- γ-InSe [R3m], I on Se's site, on the 3a site with 3 In neighbours at a mean 2.65 Å: DD-RSH-CAM (remark: this method missed its lab check) max. stable charge state q 1 e, lowest stable defect charge state 0.00 e
- α-As2Te3 [C2/m], Mg on As's site, on the 4i site with 6 Te neighbours at a mean 2.88 Å: r²SCAN+rVV10 with HSE06 band edges (remark: this method missed its lab check) max. stable charge state q 0.00 e, lowest stable defect charge state -1 e
- ordered Hf$_{0.5}$Zr$_{0.5}$O$_2$ [No. 65], Fe at the Hf position: hybrid DFT (HSE06) (remark: the carriers may be the host's own; a charge may not be stable; this method missed its lab check) max. stable charge state q 2 e
- hexagonal lanthanum oxide [No. 164], Ti at an interstitial site: hybrid DFT (HSE06) (remark: a lower state may be missing; a further charge may be stable; this method missed its lab check) max. stable charge state q 4 e, lowest stable defect charge state -2 e
- zinc-blende CdS [F-43m], Si on S's site: DD-RSH-CAM (remark: a further charge may be stable) max. stable charge state q 4 e, lowest stable defect charge state -1 e
- o-hafnium oxide [No. 29], Bi at the Hf position: r²SCAN with HSE06 band edges (remark: a further charge may be stable; this method missed its lab check) max. stable charge state q 1 e, lowest stable defect charge state -1 e
- alpha-silicon nitride, Be at the Si position, 6c site, 4-fold coordinated by nitrogen, average site–N distance 1.73 Å: DD-RSH-CAM (remark: a further charge may be stable) max. stable charge state q 0.00 e, lowest stable defect charge state -2 e
- c-indium oxide, Ba at the In position, 8a site, CN = 6 (O), d$_{avg}$ = 2.18 Å: DD-RSH-CAM (remark: a lower state may be missing; a further charge may be stable; this method missed its lab check) max. stable charge state q 3 e, lowest stable defect charge state -1 e
- ScAl7N8 [Cm], Si on N's site, an ordered alloy, on the 2a site with 4 Al neighbours at a mean 1.94 Å: DD-RSH-CAM (remark: a charge may not be stable; the carriers may be the host's own; this method missed its lab check) max. stable charge state q 7 e
- ordered GeSe$_{0.75}$S$_{0.25}$ [No. 2], C at the Ge position, ordered-alloy cell, site 2i, Se coordination number 3, mean interatomic distance to these Se atoms 2.55 Å: DD-RSH-CAM (remark: a charge may not be stable) max. stable charge state q 2 e
- YAG (YAG), Zr at the Al position, 16a site, CN = 6 (O), d$_{avg}$ = 1.92 Å: r²SCAN with HSE06 band edges (remark: a further charge may be stable; this method missed its lab check) max. stable charge state q 1 e, lowest stable defect charge state 0.00 e
- alpha-SnO [P4/nmm], K on Sn's site: hybrid DFT (HSE06) (remark: this method missed its lab check) max. stable charge state q 0.00 e, lowest stable defect charge state -1 e
- 2H-molybdenum disulfide [No. 194], Ni at an interstitial site: DD-RSH-CAM (remark: a lower state may be missing; a further charge may be stable; this method missed its lab check) max. stable charge state q 2 e, lowest stable defect charge state 0.00 e
- α-aluminum fluoride [No. 167], Be at the Al position: hybrid DFT (HSE06) (remark: a lower state may be missing; a further charge may be stable; not checked against measurements) max. stable charge state q 1 e, lowest stable defect charge state -1 e
- ordered In$_{0.125}$Al$_{0.875}$N [No. 8], La at the Al position, chemically ordered alloy, 2a site, 4 N neighbors, mean bond length 1.91 Å: r²SCAN with HSE06 band edges max. stable charge state q 1 e, lowest stable defect charge state 0.00 e
- tungstenite (tungsten disulfide) [No. 194], F at the S position: DD-RSH-CAM (remark: this method missed its lab check) max. stable charge state q 1 e, lowest stable defect charge state -1 e